First-principles data

Q: What does r2SCAN+D3(BJ) give for neutral gallium on the phosphorus site (Ga_P) in GaP (simulation box of 32 atoms) (remark: doubtful: the moment doesn't fit the electron count, so bands are partly filled on this k-mesh)?
A: The total spin moment ms of the cell is 0.889 μ_B and the maximum site-projected spin moment is 0.123 μ_B.

Q: What does BLYP+D3 give for a neutral zinc-site vacancy (V_Zn) (site 2 of 2) in Mg4Zn3O7 (space group C2/m) (simulation box of 56 atoms) (remark: doubtful: the moment doesn't fit the electron count, so bands are partly filled on this k-mesh)?
A: The total spin moment ms of the cell is 0.666 μ_B and the maximum site-projected spin moment is 0.127 μ_B.

Task: estimate the HSE06 result for a neutral barium-site vacancy (V_Ba) in Ba2TiSnO6 (space group Amm2) (simulation box of 30 atoms) (remark: doubtful).
Answer: total spin moment ms of the cell 1.998 μ_B

Q: What does r2SCAN give for a neutral Al vacancy (site 1 of 3) in InGa2Al3N6 (space group Cm) (36-atom cell)?
A: The total spin moment ms of the cell is 3.001 μ_B and the maximum site-projected spin moment is 0.517 μ_B.

Q: What does PBE give for a neutral arsenic-site vacancy (V_As) in In2AlP2As (space group P3m1) (simulation box of 24 atoms) (remark: doubtful: the moment doesn't fit the electron count, so bands are partly filled on this k-mesh)?
A: The total spin moment ms of the cell is 0.760 μ_B and the maximum site-projected spin moment is 0.079 μ_B.

Q: What does r2SCAN give for a neutral tantalum self-interstitial (Ta_i) in La2TaNbO8 (space group P2) (simulation box of 24 atoms)?
A: The total spin moment ms of the cell is 1 μ_B and the maximum site-projected spin moment is 0.411 μ_B.

Q: What does PBEsol give for neutral magnesium on the iodine site (Mg_I) in a sheet of MgI2 (simulation box of 36 atoms)?
A: The total spin moment ms of the cell is 1 μ_B and the maximum site-projected spin moment is 0.084 μ_B.

Task: estimate the PBEsol result for gallium on the silicon site (Ga_Si) in beta-Si3N4 (sublattice concentration 1/12) (remark: doubtful: the moment doesn't fit the electron count, so bands are partly filled on this k-mesh).
Answer: total spin moment ms of the cell 0.713 μ_B and maximum site-projected spin moment 0.151 μ_B

Task: estimate the r2SCAN result for mercury on the indium site (Hg_In) in In2GaAlO6 (space group P-6m2) (sublattice concentration 1/6).
Answer: total spin moment ms of the cell 1 μ_B and maximum site-projected spin moment 0.131 μ_B

Task: estimate the PBEsol result for Ba substituting for La (site 2 of 2) in LiLa4AuO8 (space group Cmmm) (1 in 8) (remark: doubtful).
Answer: total spin moment ms of the cell 0.995 μ_B

Q: What does revTPSS give for a neutral oxygen-site vacancy (V_O) (next to 6 Mg) in MgCdZnO3 (space group P-3m1) (simulation box of 48 atoms) (remark: doubtful: the moment doesn't fit the electron count, so bands are partly filled on this k-mesh)?
A: The total spin moment ms of the cell is 0.950 μ_B and the maximum site-projected spin moment is 0.022 μ_B.

Q: What does PBEsol give for a neutral magnesium-site vacancy (V_Mg) in MgTaNbO6 (space group P-421m) (simulation box of 36 atoms) (remark: doubtful: the moment doesn't fit the electron count, so bands are partly filled on this k-mesh)?
A: The total spin moment ms of the cell is 0.513 μ_B and the maximum site-projected spin moment is 0.031 μ_B.

Task: estimate the HSE06 result for Ge substituting for P in Al2PAs (space group R3m) (under +1.2% of biaxial strain in the (0001) plane ({111} on the underlying cubic axes), 1 in 7) (remark: doubtful).
Answer: total spin moment ms of the cell 1 μ_B

Task: estimate the PBEsol result for a neutral titanium-site vacancy (V_Ti) in HfTi2Si3C6 (space group P31m) (simulation box of 36 atoms) (remark: doubtful: the moment doesn't fit the electron count, so bands are partly filled on this k-mesh).
Answer: total spin moment ms of the cell 1.882 μ_B and maximum site-projected spin moment 0.339 μ_B

Task: estimate the r2SCAN result for hydrogen on the oxygen site (H_O) in rutile TiO2 (sublattice concentration 1/16).
Answer: total spin moment ms of the cell 1 μ_B and maximum site-projected spin moment 0.182 μ_B

Task: estimate the r2SCAN result for Al substituting for Ge in Ge3Si3N8 (space group P31c) (1 in 6) (remark: doubtful: the moment doesn't fit the electron count, so bands are partly filled on this k-mesh).
Answer: total spin moment ms of the cell 0.511 μ_B and maximum site-projected spin moment 0.198 μ_B